* amorphous InGaZnO4, Ga atom (bonded to 4 O; 2.81 Å from the defect) at an O vacancy with one H 4.1 Å away (charge -1; as H on metal; the missing O was bonded to 2 Ga and 1 Zn; the metals nearest to the vacant site are In at 2.0 Å, In at 2.1 Å, In at 2.4 Å, Ga at 2.8 Å and Ga at 3.5 Å): LAK on r2SCAN geometries (remark: such values missed their lab check; a learned potential made the glass; it may ionize in a larger cell; metals trap two of the electrons, and in HSE06 such forms are almost never as stable as charge +1) quadrupole coupling C_Q of ⁷¹Ga 23.6 MHz